DFT results

Mg₂BaO₃ in Immm, orthorhombic, +0.8% biaxial strain in the (100) plane by SG4 -> calculated E_g 3.09 eV
Cd3Zn2STe4 in Imm2 by HSE06 hybrid DFT -> electron effective mass m* 0.12 m_0
ZnPd₃In₂ in P4/mmm, tetragonal by r2SCAN meta-GGA -> mean atomic volume 16.3 Å^3/atom
Mo₂V₃ in I4/mmm, tetragonal by r2SCAN+D3(BJ) -> formation energy from the elements -0.11 eV/atom
HgNa₂Te in Fm3̄m, cubic by PET-OMat-S (machine-learned potential) -> formation energy from the elements -0.67 eV/atom
Al₂Sr₃Se₆ in I4/mmm, tetragonal by TM -> formation energy from the elements -1.44 eV/atom
VMoS₂Se₂ in P3m1, trigonal, at 1 GPa by r2SCAN meta-GGA -> total magnetic moment per atom 0.16 μB/atom
NiSi₂ in Cmce, orthorhombic by HSE06 hybrid DFT -> calculated E_g 0.00 eV